At the DFT-PBEsol level, a $\mathrm{B_{C}}$ center (site 3 of 3) in W$_{3}$Hf$_{3}$C$_{5}$ (Cm, No. 8) (x_B = 6.67%) shows an electronic density of states near the Fermi level (within about 0.4 eV) of 0.335 states/eV per atom.
At the DFT-r2SCAN level, a $\mathrm{Ge_{Sb}}$ center in HfSrSb$_{2}$ (R-3m, No. 166) (substitution level 1/14) shows an electronic density of states near the Fermi level (within about 0.4 eV) of 0.202 states/eV per atom.
At the DFT-PBEsol level, Nb$_{2}$Ta$_{2}$TiN$_{5}$ (C2/m, No. 12) shows an electronic density of states near the Fermi level (within about 0.4 eV) of 0.365 states/eV per atom.
According to revPBE, tantalum carbide (TaC) (P6$_{3}$mc, No. 186) has an electronic density of states near the Fermi level (within about 0.4 eV) of 0.421 states/eV per atom.
According to DFT-r2SCAN, a $\mathrm{Vac_{Sb}}^{0}$ center in LiSb (P4/mmm, No. 123) (32 atoms/cell) (remark: doubtful) has an electronic density of states near the Fermi level (within about 0.4 eV) of 0.282 states/eV per atom.
At the DFT-r2SCAN level, a $\mathrm{Vac_{Ba}}^{0}$ center in TaBaO$_{3}$ (Pm-3m, No. 221) (35 atoms/cell) shows an electronic density of states near the Fermi level (within about 0.4 eV) of 0.209 states/eV per atom.
At the DFT-PBE level, a $\mathrm{Vac_{N}}^{0}$ center (next to 4 Hf and 2 Zr) in ordered Hf$_{0.5}$Zr$_{0.5}$N (P4/mmm, No. 123) (32 atoms/cell) shows an electronic density of states near the Fermi level (within about 0.4 eV) of 0.343 states/eV per atom.
According to DFT-PBE, a $\mathrm{Vac_{W}}^{0}$ center (site 2 of 2) in ordered W$_{0.75}$Mo$_{0.25}$Si$_{2}$ (Pmmm, No. 47) (24 atoms/cell) (remark: doubtful: the average over energy may be far from the value at the Fermi level itself, and can even change the other way) has an electronic density of states near the Fermi level (within about 0.4 eV) of 0.157 states/eV per atom.